SrSnGeO5 in C2/c, Bi substituting for Ge, 1 in 4; r2SCAN; substitution energy: 4.17 eV
Ir₃SeSTe₄ in Cm, no. 8; LDA (remark: doubtful: it includes the strain energy of another functional's geometry); formation energy: -0.35 eV/atom
Sb₄STe₅, P_Te defect (site 3 of 3) in a sheet, substitution level 1/10; PBEsol; work function: 4.95 eV
Sb₄S₃SeTe₂ in R3m, no. 160; r²SCAN+D3(BJ); shear modulus (Hill average): 20.27 GPa; Young's modulus (Hill average): 51.10 GPa; elastic constant C11: 85.02 GPa; elastic constant C12: 33.45 GPa